Simulation summary

Task: estimate the G0W0@ωB97X-D3(BJ)//ωB97X-D3(BJ) result for gaseous Co(PF3)2 (name: bis(trifluorophosphine)cobalt) (remark: not checked against measurements).
Answer: binding energy of occupied level 13 counted down from the HOMO, degenerate levels counted once 15.8 eV, binding energy of occupied level 14 counted down from the HOMO, degenerate levels counted once 16.3 eV, binding energy of occupied level 15 counted down from the HOMO, degenerate levels counted once 17.4 eV, binding energy of occupied level 16 counted down from the HOMO, degenerate levels counted once 18.6 eV, binding energy of occupied level 17 counted down from the HOMO, degenerate levels counted once 19.4 eV and binding energy of occupied level 18 counted down from the HOMO, degenerate levels counted once 22.5 eV